Calculated properties

Cu2ZnGa2Se2S3 in Cm, monoclinic by r2SCAN => mean electron mass 0.14 m_e
BaSrMgAs2 in Cmc21, orthorhombic by PBEsol => mean electron mass 0.32 m_e
Mg2MnCl6 in C2/m, monoclinic, 2D sheet, 1 layer thick by HISS => mean electron mass 1.13 m_e
aluminum sulfide in Cmc21, orthorhombic by rVV10 => mean electron mass 0.59 m_e
AgCd2AlS4 in I-42m, tetragonal by r2SCAN => mean electron mass 0.20 m_e
PbZnTe2 in P3m1, trigonal, 2D sheet, 2-layer slab by TASK => mean electron mass 0.14 m_e
Rb2CaZn2Se4 in C2/m, monoclinic by BEEF-vdW => mean electron mass 0.23 m_e
AuCoS2 in P63/mmc, hexagonal by r2SCAN => mean electron mass 0.54 m_e
CsK5H4F2 in C2/m, monoclinic by r2SCAN => mean electron mass 1.07 m_e
Hf2Pt3S7Se3 in Cm, monoclinic, 2D sheet, 2-layer slab by r2SCAN+rVV10 => mean electron mass 0.48 m_e
RhTeCl in C2/m, monoclinic, 2D sheet, 1 layer thick by rVV10 => mean electron mass 0.44 m_e
Mg6Cd2Zn4Te3S9 in Pm, monoclinic by PBEsol => mean electron mass 0.16 m_e
SnGe2Se2Te in Cmc21, orthorhombic by SCAN => mean electron mass 0.22 m_e
ZrPtSSe3 in Pm, monoclinic by r2SCAN+D3(BJ)-ATM (remark: doubtful) => mean electron mass 0.48 m_e
BaSr2PbO5 in P-42m by MS1 => mean electron mass 0.43 m_e
ZnAg2SiS4 in Fmm2, orthorhombic by r2SCAN => mean electron mass 0.23 m_e
PdP2S6 in C2, monoclinic by v2-sregTM => mean electron mass 0.73 m_e
Al4In2PSb5 in Aem2, orthorhombic by BEEF-vdW => mean electron mass 0.08 m_e
Sr2Ca2Bi2S in I4/mmm by WC => mean electron mass 0.06 m_e
GaAlS2Se in Cm, monoclinic by r2SCAN (remark: doubtful) => mean electron mass 0.27 m_e
SnGeC5Si in I-4, tetragonal by PBEsol => mean electron mass 5.31 m_e
MgGaAlS3Te in P1, triclinic by PBEsol+D3(BJ) => mean electron mass 0.40 m_e
AlAsO4 in Cmmm by LDA => mean electron mass 0.32 m_e
Mg4SiGeO8 in F-43m, cubic by AM05 => mean electron mass 0.36 m_e